1. monoclinic AuLaS2O [P21]: PBEsol (remark: doubtful: the cell and its end members may not have kept one structure) energy of mixing from LaAuO3 and LaAuS3 in the P21/m structure 46.25 meV/atom
2. triclinic Au2La2S5O [P1]: optB88-vdW energy of mixing from LaAuO3 and LaAuS3 in the P21/m structure 18.21 meV/atom